SiO2(101) surface (α-cristobalite) bearing 4.9 OH/nm² as single silanols, reaction O-Hf(C5H5)2Cl* + H2O → O-Hf(C5H5)2(OH)* + HCl (co-reactant's ligand exchange; following O-H* + HfCp2Cl2 → O-Hf(C5H5)2Cl* + HCl; the grafted Hf is bonded to one O of the surface), 1.63 nm² slab cell; r2SCAN+rVV10; r(Hf-O), bond formed, in the product geometry 2.00 Å; r(H-O), bond formed, in the product geometry 0.99 Å